First-principles data

1. otherwise clean GaN(10-10), reaction C2H5* + H* → C2H6(g) (recombinative desorption) at two top atoms that face each other across a trough (Ga-C2H5 and N-H), 1.32 nm² cell: transition-state theory on ωB97M-V//r2SCAN+rVV10 (remark: r2SCAN+rVV10 missed its lab check on barriers) decadic logarithm of the kinetic constant in 1/s from the starting configuration of the reaction path at 700 °C 4.8, decadic logarithm of the kinetic constant in 1/s from the starting configuration of the reaction path at 900 °C 6.2, decadic logarithm of the kinetic constant in 1/s from the starting configuration of the reaction path at 1100 °C 7.2